Simulation summary

tetragonal CuPt4 in I4/m, #87 by r2SCAN meta-GGA => a-axis length 6.137 Å, c-axis lattice parameter 3.885 Å, theoretical density 19.16 g/cc, ⟨d_NN⟩ 2.702 Å, average distance from Cu to its 12 nearest neighbors 2.739 Å
monoclinic SrMgPO4F in C2/c, #15 by r2SCAN meta-GGA => effective mass of electrons 0.46 mₑ